With DD-RSH-CAM with spin-orbit coupling, we obtain for Ag2HgGeS4 [Pc, monoclinic] a calculated DD-RSH-CAM minimum direct gap minus fundamental gap of 0.00 eV.
Calculations on GaAl3N4 [Pmn2_1, orthorhombic] with DD-RSH-CAM with spin-orbit coupling yield a calculated DD-RSH-CAM minimum direct gap minus fundamental gap of 0.00 eV.
Calculations on Sr2CaAlO4F [Fmmm, orthorhombic] with DD-RSH-CAM with spin-orbit coupling yield a calculated DD-RSH-CAM minimum direct gap minus fundamental gap of 0.43 eV.
Calculations on CsNaHfTe3 [C2/c, monoclinic] with DD-RSH-CAM with spin-orbit coupling yield a calculated DD-RSH-CAM minimum direct gap minus fundamental gap of 0.03 eV.